Computed values

At the r²SCAN level, Sr2ZnNBi (P21/m) shows an average first-shell bond length around the N site of 1.893 Å.